Simulation summary

Task: estimate the DD-RSH-CAM result for S replacing N in Al₇BN₈ (Cm, #8) (ordered alloy, substitution at a 2a site surrounded by 1 boron and 3 aluminum atoms, on average 1.83 Å away) (remark: this charge state isn't settled).
Answer: d_min(S–B), q = +1 2.02 Å, sulfur displacement from the lattice site in the +1 charge state 0.05 Å, d_min(S–B), q = -1 1.98 Å and sulfur displacement from the lattice site in the -1 charge state 0.02 Å